DFT results

Pd2Se (Pnma) | DFT (r2SCAN) | E_form -0.18 eV per atom
TaAgS3 (Cmcm) | r2SCAN+rVV10 | E_form -0.81 eV per atom
LaCo2C2 (P4/mbm) | DFT (r2SCAN) | E_form -0.05 eV per atom
SnP2S6 (R3) | DFT (r2SCAN) | E_form -0.36 eV per atom
NiCu3O6 (C2/m) | r2SCAN+U | E_form -0.65 eV per atom
HfSi2N4 (C2/c) | DFT (r2SCAN) | E_form -1.39 eV per atom
PrCo2Al8 (Pbam) | DFT (r2SCAN) | E_form -0.44 eV per atom
CoHfS3 (P4/mmm) | r2SCAN+rVV10 | E_form -0.96 eV per atom